Calculated properties

Crystal  Case  Functional  Remark  Result
BHF on Mo(110)  -  rev-vdW-DF2  -  Bader charge on the adsorbate (net) -0.62 e; work-function difference between the surface with and without the adsorbate, one adsorbate per 1.12 nm² 0.18 eV; highest harmonic wavenumber of the adsorbate 1672 cm⁻¹
SiCl2N(CH3)2 adsorbed on Si-terminated NiSi2(111)  -  rev-vdW-DF2  -  Bader charge on the adsorbate (net) -0.08 e; work-function difference between the surface with and without the adsorbate, one adsorbate per 1.15 nm² -0.15 eV; highest harmonic wavenumber of the adsorbate 3033 cm⁻¹
bis(1-dimethylamino-2-methyl-2-propoxo)germanium adsorbed on bare Cu(111)  associative (non-dissociative) adsorption at 0.67 nm⁻²  r2SCAN+rVV10  -  Bader charge on the adsorbate (net, positive for electron loss) 0.21 e; Φ(with adsorbate) − Φ(without adsorbate) -1.62 eV
CH3CHC(O)CHCHCHCH adsorbed on Ni(111)  -  rev-vdW-DF2  close to its periodic image, so may depend on the cell's size  Bader charge on the adsorbate (net) -0.99 e; work-function difference between the surface with and without the adsorbate, one adsorbate per 0.85 nm² -0.94 eV; highest harmonic wavenumber of the adsorbate 3020 cm⁻¹
atomic nitrogen adsorbed on tetragonal MoSi2(112) with Si termination  -  rev-vdW-DF2  the surface itself rearranges  Bader charge on the adsorbate (net) -1.97 e; work-function difference between the surface with and without the adsorbate, one adsorbate per 1.24 nm² 0.04 eV; highest harmonic wavenumber of the adsorbate 765 cm⁻¹
Co(CH2CHCH2)(CO) on the mixed aluminum/cobalt-terminated CoAl (110) surface  -  rev-vdW-DF2  -  Bader charge on the adsorbate (net) -1.71 e; work-function difference between the surface with and without the adsorbate, one adsorbate per 0.91 nm² -0.35 eV; highest harmonic wavenumber of the adsorbate 3058 cm⁻¹
NH2 on Rh(211)  -  rev-vdW-DF2  -  Bader charge on the adsorbate (net) -0.24 e; work-function difference between the surface with and without the adsorbate, one adsorbate per 1.07 nm² -0.43 eV; highest harmonic wavenumber of the adsorbate 3447 cm⁻¹
Ru(CO) adsorbed on Ru(0001) precovered with 7.9 CO per nm²  1.02 nm² cell  rev-vdW-DF2  an adsorbed state may be short-lived  Bader charge on the adsorbate (net) -0.09 e; change in surface work function after adsorption 0.02 eV; highest harmonic wavenumber of the adsorbate 1800 cm⁻¹
cyclo[CH(Si)CHCHCHCH] adsorbed on Si-terminated IrSi(011) (axes b < a < c)  -  rev-vdW-DF2  -  Bader charge on the adsorbate (net) -0.36 e; work-function difference between the surface with and without the adsorbate, one adsorbate per 1.57 nm² -0.34 eV; highest harmonic wavenumber of the adsorbate 3104 cm⁻¹
atomic H adsorbate/CoSi(100) (mixed Co/Si termination)  -  rev-vdW-DF2  -  Bader charge on the adsorbate (net) -0.46 e; work-function difference between the surface with and without the adsorbate, one adsorbate per 1.17 nm² 0.04 eV; highest harmonic wavenumber of the adsorbate 1392 cm⁻¹
MeSH adsorbed on α-cristobalite SiO2(101) with 4.9 single silanols per nm²  associative (non-dissociative) adsorption at 0.61 nm⁻²  r2SCAN+rVV10  -  Bader charge on the adsorbate (net, positive for electron loss) 0.05 e; change in vacuum level on adsorption -0.02 eV
AlCl on Al/Ni-terminated NiAl(110) with 10.7 preadsorbed O atoms/nm²  supercell area of 0.94 nm²  rev-vdW-DF2  -  Bader charge on the adsorbate (net) 1.70 e; change in surface work function after adsorption 0.45 eV; highest harmonic wavenumber of the adsorbate 566 cm⁻¹
Ti(NH2)(HI)I2 on the mixed nitrogen/titanium-terminated TiN (100) surface  -  rev-vdW-DF2  a bond is so stretched that an adsorbate may be little more than its pieces; some starts fell apart, so it may be short-lived  Bader charge on the adsorbate (net) -0.29 e; work-function difference between the surface with and without the adsorbate, one adsorbate per 1.07 nm² 0.39 eV; highest harmonic wavenumber of the adsorbate 3428 cm⁻¹
MoN(CO)3 on β-Mo2N(001) with both Mo and N atoms in the terminating layer  -  rev-vdW-DF2  -  Bader charge on the adsorbate (net) -2.46 e; work-function difference between the surface with and without the adsorbate, one adsorbate per 1.08 nm² 0.95 eV; highest harmonic wavenumber of the adsorbate 1946 cm⁻¹
SiCl2 adsorbed on the hydroxylated α-Al2O3 (0001) surface (15.3 bridging OH nm⁻²)  associative (non-dissociative) adsorption at 0.73 nm⁻²  r2SCAN+rVV10  -  Bader charge on the adsorbate (net, positive for electron loss) 0.07 e; change in vacuum level on adsorption 1.15 eV
Ti(OiPr)4 adsorbed on amorphous Si3N4 with 4.3 NH2 and 4.3 NH per nm²  associative (non-dissociative) adsorption at 0.43 nm⁻²  r2SCAN+rVV10  partly dissociated, with a bond stretched by over 18%; one small patch, and a learned potential made the glass; the surface is metastable, as it has a lower form; a bond of the surface opens  Bader charge on the adsorbate (net, positive for electron loss) -0.13 e; change in vacuum level on adsorption -0.23 eV
SiMe3Cl adsorbed on amorphous Si2N2O with 1.7 NH2, 3.4 OH and 3.4 NH per nm²  coverage 0.85 per nm², intact  r2SCAN+rVV10  one small patch, and a learned potential made the glass; the surface is metastable, as it has a lower form  Bader charge on the adsorbate (net, positive for electron loss) 0.02 e; change in vacuum level on adsorption -0.29 eV
SiIOC(CH3)(CHC(CH3)(O)) adsorbed on Si-terminated MnP-type RhSi(011) (axes b < a < c)  -  rev-vdW-DF2  -  Bader charge on the adsorbate (net) -0.83 e; work-function difference between the surface with and without the adsorbate, one adsorbate per 1.58 nm² -0.20 eV; highest harmonic wavenumber of the adsorbate 3065 cm⁻¹
H2S on the bare GaAs(110) surface  associative (non-dissociative) adsorption at 0.74 nm⁻²  r2SCAN+rVV10  -  Bader charge on the adsorbate (net, positive for electron loss) 0.04 e; change in vacuum level on adsorption -0.19 eV
HNMe2 adsorbed on bare amorphous InGaZnO4  associative (non-dissociative) adsorption at 0.86 nm⁻²  r2SCAN+rVV10  one small patch, and a learned potential made the glass  Bader charge on the adsorbate (net, positive for electron loss) 0.14 e; change in vacuum level on adsorption -0.94 eV
MoO2Cl2 on chlorinated monoclinic HfO2(-111) with 2.3 singly coordinated (terminal) and 6.9 bridging Cl per nm²  associative (non-dissociative) adsorption at 0.76 nm⁻²  r2SCAN+rVV10  -  Bader charge on the adsorbate (net, positive for electron loss) -0.01 e; change in vacuum level on adsorption 0.08 eV
AlMe3 adsorbed on Ge(100)-(2×1), with one Cl on each dimer atom  coverage 0.78 per nm², intact  r2SCAN+rVV10  at best metastable, as a reacted form is lower in r2SCAN+rVV10  Bader charge on the adsorbate (net, positive for electron loss) 0.02 e; change in vacuum level on adsorption 0.19 eV
B2 adsorbate on the silicon-terminated (112) face of tetragonal-phase WSi2  -  rev-vdW-DF2  -  Bader charge on the adsorbate (net) -1.76 e; work-function difference between the surface with and without the adsorbate, one adsorbate per 1.24 nm² 0.20 eV; highest harmonic wavenumber of the adsorbate 1134 cm⁻¹
MgCp2 adsorbed on Si(100)-(2×1), with one OH and one H on each dimer, and every OH on the same side of the row  associative (non-dissociative) adsorption at 0.85 nm⁻²  r2SCAN+rVV10  -  Bader charge on the adsorbate (net, positive for electron loss) 0.06 e; change in vacuum level on adsorption 0.51 eV
BO on the mixed aluminum/rhodium-terminated RhAl (110) surface  -  rev-vdW-DF2  -  Bader charge on the adsorbate (net) -0.33 e; work-function difference between the surface with and without the adsorbate, one adsorbate per 1.01 nm² 0.68 eV; highest harmonic wavenumber of the adsorbate 1712 cm⁻¹
PtCl(CO) adsorbed on Si-terminated PtSi(011) (axes b < a < c)  -  rev-vdW-DF2  -  Bader charge on the adsorbate (net) -0.97 e; work-function difference between the surface with and without the adsorbate, one adsorbate per 1.58 nm² -0.06 eV; highest harmonic wavenumber of the adsorbate 2038 cm⁻¹
Ru(EtCp)2 adsorbed on bare InP(110)  associative (non-dissociative) adsorption at 0.68 nm⁻²  r2SCAN+rVV10  -  Bader charge on the adsorbate (net, positive for electron loss) 0.01 e; change in vacuum level on adsorption -0.73 eV
SiH2N(C(CH3)(NCH(CH3)2))(CH(CH3)2) adsorbed on Ni-terminated δ-Ni2Si(100) (axes b < a < c)  -  rev-vdW-DF2  -  Bader charge on the adsorbate (net) 0.25 e; work-function difference between the surface with and without the adsorbate, one adsorbate per 1.57 nm² -1.12 eV; highest harmonic wavenumber of the adsorbate 3101 cm⁻¹
P2 surface species on a TaSi2(10-12) slab with silicon termination  -  rev-vdW-DF2  the surface itself rearranges  Bader charge on the adsorbate (net) -1.51 e; work-function difference between the surface with and without the adsorbate, one adsorbate per 1.53 nm² -0.05 eV; highest harmonic wavenumber of the adsorbate 339 cm⁻¹
CO2 on an otherwise clean Ir(111) surface  associative (non-dissociative) adsorption at 0.98 nm⁻²  r2SCAN+rVV10  -  Bader charge on the adsorbate (net, positive for electron loss) -0.03 e; Φ(with adsorbate) − Φ(without adsorbate) -0.13 eV
Hf(MeCp)2Me(OMe) adsorbed on bare Cu2O(111)  associative (non-dissociative) adsorption at 0.81 nm⁻²  r2SCAN+rVV10  at best metastable, as a reacted form is lower in r2SCAN+rVV10  Bader charge on the adsorbate (net, positive for electron loss) 0.09 e; change in vacuum level on adsorption -1.01 eV
EtCOOH adsorbed on bare RuAl(110)  associative (non-dissociative) adsorption at 1.00 nm⁻²  r2SCAN+rVV10  -  Bader charge on the adsorbate (net, positive for electron loss) -0.83 e; Φ(with adsorbate) − Φ(without adsorbate) -0.80 eV